derived from the RPA on formation and cohesion (on PBEsol's orbitals) gives YRh2Si2 (I4/mmm) a RPA heat of formation per unit mass of 1.527 kJ/g.

derived from the RPA on formation and cohesion (on PBEsol's orbitals) predicts that YCo2Si2 (I4/mmm) has a RPA heat of formation per unit mass of 1.421 kJ/g.